First-principles data

| compound | symmetry | system | method | result |
|---|---|---|---|---|
| NaLi₂YP₂ | P-3m1, No. 164 | on the lattice of NaLi2YAs2 | hybrid DFT (HSE06) | theoretical lowest direct bandgap 2.102 eV |
| ordered Sc₀.₅Al₀.₅N | R-3m, No. 166 | at 16 GPa | DD-r²SCANH | theoretical lowest direct bandgap 3.901 eV |
| Mg2SnO4 | Cmc21 | - | r²SCAN+D3(BJ) | theoretical lowest direct bandgap 3.487 eV |
| Cu2InAlS4 | I-42m | - | hybrid DFT (HSE06) | theoretical lowest direct bandgap 1.793 eV; directional harmonic mean hole mass ⟨1/mh*⟩⁻¹ 0.544 m0 |
| Pd2Cl5F3 | Cm | - | evGW@r²SCAN | theoretical lowest direct bandgap 2.092 eV |
| Cd₂YBiO₆ | R3, No. 146 | - | DFT (r2SCAN) | theoretical lowest direct bandgap 1.623 eV |
| Al₈NP₇ | P-4m2, No. 115 | at 3 GPa | hybrid DFT (HSE06) | theoretical lowest direct bandgap 1.666 eV |
| AlBNP | P3m1, No. 156 | +1.5% biaxial strain in the (0001) plane, other dimensions held | DFT (LDA) | theoretical lowest direct bandgap 1.285 eV |